DFT results

matlockite-type lead fluoroiodide / G0W0 from r2SCAN (with r2SCAN's spin-orbit coupling added) / calculated least direct gap by G0W0 with spin-orbit coupling 3.05 eV / calculated excess of the least direct gap over the band gap by G0W0 with spin-orbit coupling 0.00 eV
Ca<sub>2</sub>ScSbO<sub>6</sub> [R3] / G0W0 from r2SCAN (with r2SCAN's spin-orbit coupling added) / calculated least direct gap by G0W0 with spin-orbit coupling 6.83 eV / calculated excess of the least direct gap over the band gap by G0W0 with spin-orbit coupling 0.16 eV
Na2SnSb2 [I-42d] / G0W0 from r2SCAN (with r2SCAN's spin-orbit coupling added) / calculated least direct gap by G0W0 with spin-orbit coupling 1.15 eV / calculated excess of the least direct gap over the band gap by G0W0 with spin-orbit coupling 0.00 eV
SrSnGeSe4 [Cc] / G0W0 from r2SCAN (with r2SCAN's spin-orbit coupling added) / calculated least direct gap by G0W0 with spin-orbit coupling 2.33 eV / calculated excess of the least direct gap over the band gap by G0W0 with spin-orbit coupling 0.11 eV
2H-cadmium iodide [P-3m1] / G0W0 from r2SCAN (with r2SCAN's spin-orbit coupling added) / calculated least direct gap by G0W0 with spin-orbit coupling 3.76 eV / calculated excess of the least direct gap over the band gap by G0W0 with spin-orbit coupling 0.13 eV
double perovskite Ba<sub>2</sub>ScSbO<sub>6</sub> / G0W0 from r2SCAN (with r2SCAN's spin-orbit coupling added) / calculated least direct gap by G0W0 with spin-orbit coupling 6.08 eV / calculated excess of the least direct gap over the band gap by G0W0 with spin-orbit coupling 0.00 eV
Li3PH2 [Pmc21] / G0W0 from r2SCAN (without spin-orbit coupling, for such light atoms) / calculated least direct gap by G0W0 with spin-orbit coupling 3.67 eV / calculated excess of the least direct gap over the band gap by G0W0 with spin-orbit coupling 0.10 eV
NaZnPS<sub>4</sub> [I-4] / G0W0 from r2SCAN (with r2SCAN's spin-orbit coupling added) / calculated least direct gap by G0W0 with spin-orbit coupling 5.04 eV / calculated excess of the least direct gap over the band gap by G0W0 with spin-orbit coupling 0.12 eV
Tl5Ag(PO4)2 [P1] / G0W0 from r2SCAN (with r2SCAN's spin-orbit coupling added) / calculated least direct gap by G0W0 with spin-orbit coupling 3.61 eV / calculated excess of the least direct gap over the band gap by G0W0 with spin-orbit coupling 0.48 eV
LiBeP [R-3m] / G0W0 from r2SCAN / calculated least direct gap by G0W0 with spin-orbit coupling 3.40 eV / calculated excess of the least direct gap over the band gap by G0W0 with spin-orbit coupling 1.27 eV
Li<sub>2</sub>ZnSiS<sub>4</sub> [Pmn2<sub>1</sub>] / G0W0 from r2SCAN (with r2SCAN's spin-orbit coupling added) / calculated least direct gap by G0W0 with spin-orbit coupling 4.88 eV / calculated excess of the least direct gap over the band gap by G0W0 with spin-orbit coupling 0.00 eV
Mg<sub>2</sub>P<sub>2</sub>Se<sub>6</sub> [R-3] / G0W0 from r2SCAN (with r2SCAN's spin-orbit coupling added) / calculated least direct gap by G0W0 with spin-orbit coupling 3.60 eV / calculated excess of the least direct gap over the band gap by G0W0 with spin-orbit coupling 0.00 eV
CsGaSbBr<sub>7</sub> [Cmc2<sub>1</sub>] / G0W0 from r2SCAN (with r2SCAN's spin-orbit coupling added) / calculated least direct gap by G0W0 with spin-orbit coupling 4.82 eV / calculated excess of the least direct gap over the band gap by G0W0 with spin-orbit coupling 0.18 eV
LiSbP2Se6 [P21] / G0W0 from r2SCAN (with r2SCAN's spin-orbit coupling added) / calculated least direct gap by G0W0 with spin-orbit coupling 2.51 eV / calculated excess of the least direct gap over the band gap by G0W0 with spin-orbit coupling 0.13 eV
Cs<sub>2</sub>GeTeS<sub>2</sub> [C2/m] / G0W0 from r2SCAN (with r2SCAN's spin-orbit coupling added) / calculated least direct gap by G0W0 with spin-orbit coupling 3.49 eV / calculated excess of the least direct gap over the band gap by G0W0 with spin-orbit coupling 0.11 eV
Ba<sub>2</sub>HfS<sub>4</sub> [I4/mmm] / G0W0 from r2SCAN (with r2SCAN's spin-orbit coupling added) / calculated least direct gap by G0W0 with spin-orbit coupling 2.21 eV / calculated excess of the least direct gap over the band gap by G0W0 with spin-orbit coupling 0.16 eV
calcium bromide chloride [Pca2<sub>1</sub>] / G0W0 from r2SCAN (with r2SCAN's spin-orbit coupling added) / calculated least direct gap by G0W0 with spin-orbit coupling 7.07 eV / calculated excess of the least direct gap over the band gap by G0W0 with spin-orbit coupling 0.01 eV
Zn<sub>2</sub>SeCl<sub>2</sub> [I-4m2] / G0W0 from r2SCAN (with r2SCAN's spin-orbit coupling added) / calculated least direct gap by G0W0 with spin-orbit coupling 4.30 eV / calculated excess of the least direct gap over the band gap by G0W0 with spin-orbit coupling 0.00 eV
Tl<sub>2</sub>BiF<sub>5</sub> [Fmm2] / G0W0 from r2SCAN (with r2SCAN's spin-orbit coupling added) / calculated least direct gap by G0W0 with spin-orbit coupling 5.84 eV / calculated excess of the least direct gap over the band gap by G0W0 with spin-orbit coupling 0.17 eV
RbCl<sub>3</sub> [Pnnm] / G0W0 from r2SCAN (with r2SCAN's spin-orbit coupling added) / calculated least direct gap by G0W0 with spin-orbit coupling 5.77 eV / calculated excess of the least direct gap over the band gap by G0W0 with spin-orbit coupling 0.18 eV
CsAgO [I4/mmm] / G0W0 from r2SCAN (with r2SCAN's spin-orbit coupling added) / calculated least direct gap by G0W0 with spin-orbit coupling 3.11 eV / calculated excess of the least direct gap over the band gap by G0W0 with spin-orbit coupling 0.00 eV
Ge<sub>5</sub>H<sub>2</sub>I<sub>2</sub> [P-3m1] / G0W0 from r2SCAN (with r2SCAN's spin-orbit coupling added) / calculated least direct gap by G0W0 with spin-orbit coupling 1.29 eV / calculated excess of the least direct gap over the band gap by G0W0 with spin-orbit coupling 0.00 eV
PtSnS [Pca2<sub>1</sub>] / G0W0 from r2SCAN (with r2SCAN's spin-orbit coupling added) / calculated least direct gap by G0W0 with spin-orbit coupling 1.22 eV / calculated excess of the least direct gap over the band gap by G0W0 with spin-orbit coupling 0.18 eV
rubidium germanium chloride [R3m] / G0W0 from r2SCAN (with r2SCAN's spin-orbit coupling added) / calculated least direct gap by G0W0 with spin-orbit coupling 3.73 eV / calculated excess of the least direct gap over the band gap by G0W0 with spin-orbit coupling 0.00 eV